r²SCAN+D3(BJ) run on HfSeTe [Pm, #6], 2D slab, 1 layer finished: mean distance to the nearest neighbour = 2.742 Å, height between the outermost atoms = 3.641 Å, lattice constant a = 3.867 Å, lattice constant b = 6.691 Å
r²SCAN run on Ta3B2(101) [P4/mbm, #127], 7.2 Å film finished: mean distance to the nearest neighbour = 2.173 Å, distance between the film's outermost nuclei = 6.452 Å, shortest distance between two atoms = 1.823 Å
r²SCAN run on Zn4Ni2Y(001) [P42/mnm, #136], 10.1 Å film finished: mean distance to the nearest neighbour = 2.496 Å, distance between the film's outermost nuclei = 8.080 Å, shortest distance between two atoms = 2.425 Å
HSE run on CdZn2S3 [Imm2], (100) surface, 3.9 Å film finished: mean distance to the nearest neighbour = 2.293 Å, distance between the film's outermost nuclei = 2.253 Å, shortest distance between two atoms = 2.256 Å
GGA-PBEsol run on DyRbO2(11-20) [R-3m, #166], 6.9 Å film finished: mean distance to the nearest neighbour = 2.319 Å, distance between the film's outermost nuclei = 5.867 Å, shortest distance between two atoms = 2.103 Å
GGA-PBEsol run on Ag2MgGeO4(100) [I-4, #82], 12.5 Å film finished: mean distance to the nearest neighbour = 1.912 Å, distance between the film's outermost nuclei = 11.81 Å, shortest distance between two atoms = 1.722 Å
GGA-PBEsol run on MnBSi(010) [P21/m, #11], 4.3 Å film finished: mean distance to the nearest neighbour = 1.931 Å, distance between the film's outermost nuclei = 3.167 Å, shortest distance between two atoms = 1.718 Å
GGA-PBEsol run on L12 CrPt3 [Pm-3m], (311) surface, 5.8 Å film finished: mean distance to the nearest neighbour = 2.571 Å, distance between the film's outermost nuclei = 4.492 Å, shortest distance between two atoms = 2.461 Å